DFT results

formula & space group & theory & result \\
\hline
KAgCoBr₄ & No. 82 & r²SCAN+U+rVV10 & mean atoms-in-molecules (AIM) charge on K 0.85 e; mean atoms-in-molecules (AIM) charge on Ag 0.48 e; mean atoms-in-molecules (AIM) charge on Co 1.08 e; mean atoms-in-molecules (AIM) charge on Br -0.60 e \\
Zr₄CuSnC₂ & No. 187 & r2SCAN & mean atoms-in-molecules (AIM) charge on Zr 1.63 e; mean atoms-in-molecules (AIM) charge on Cu -1.20 e; mean atoms-in-molecules (AIM) charge on Sn -0.99 e; mean atoms-in-molecules (AIM) charge on C -2.17 e \\